Au3NbSe3Te (R3m); SCAN; computed band-gap energy 0.5 eV
Sr2PbSb2 (Cmc2_1, orthorhombic); DFT-r2SCAN (remark: without LO-TO splitting); ω_max(Γ) 144 cm-1
Ti3Mo5 (Im-3m, cubic), constrained to the V3Mo5 lattice; DFT-PBEsol; Voigt-Reuss-Hill Poisson ratio ν_VRH 0.423; polycrystalline longitudinal sound velocity 5.952 km s⁻¹; transverse sound velocity v_t of the polycrystalline aggregate 2.173 km s⁻¹; Debye temperature from elastic wave velocities 302.1 K
PtTa2S2Se4 (P3m1); HSE06+D3(BJ); density of states within about 0.2 eV of the Fermi energy 0.440 states/eV per atom